## ordered Ta$_{0.5}$Nb$_{0.5}$O$_2$ [#65]
DFT-PBEsol results
Debye temperature (elastic): 525.2 K

## LiNbO3-type magnesium metasilicate
r2SCAN+rVV10 results
Debye temperature (elastic): 1023 K
experiment: MgSiO3 (enstatite, Pbca): Debye temperature 731 K (298 K, from elastic constants, from room-temperature elastic moduli)

## NaAs [P212121]
BLYP results
Debye temperature (elastic): 190.6 K

## low cristobalite (silicon dioxide)
non-SCC DFTB (tight binding) results
Debye temperature (elastic): 559.0 K
experiment: Debye temperature 475 K (cristobalite, low-temperature limit)

## ordered In$_{0.25}$Ga$_{0.75}$N [#156]
DFT-PBE results
Debye temperature (elastic): 522.0 K

## ordered Ge$_{0.25}$Sn$_{0.75}$ [#10]
DFT (LDA) results
Debye temperature (elastic): 220.8 K

## silver antimony sulfide (AgSbS$_2$) [#160]
DFT-PBEsol results
Debye temperature (elastic): 202.1 K

## PtSeTe [#156]
PBE+D3(BJ) results
Debye temperature (elastic): 238.8 K

## ordered In$_{0.75}$Al$_{0.25}$P [#25]
PET-OMAD-S+D3(BJ) (machine-learned potential) results
Debye temperature (elastic): 315.0 K

## NaCu$_3$O$_2$ [#166]
DFT-PBEsol results
Debye temperature (elastic): 165.0 K

## BaMgS$_2$ [#166]
DFT-PBE results
Debye temperature (elastic): 282.6 K

## ordered MgSe$_{0.8}$Te$_{0.2}$ [#119]
DFT (LDA) results
Debye temperature (elastic): 240.5 K

## In8As5Sb3 [Pm]
PET-MAD-S 1.6 (machine-learned potential) results
Debye temperature (elastic): 211.8 K

## zinc-blende CdTe [F-43m]
Stillinger-Weber (force field) results
Debye temperature (elastic): 189.2 K
experiment: Debye temperature 160 K (calorimetric, limit T to 0 K)

## CV$_2$ [#164]
DFT-PBEsol results
Debye temperature (elastic): 596.9 K
experiment: VC0.5 (alloy, orthorhombic, Pbcn): Debye temperature 490 K (calorimetric)

## Cd2ZnSe3 [Imm2]
DFT (LDA) results
Debye temperature (elastic): 214.6 K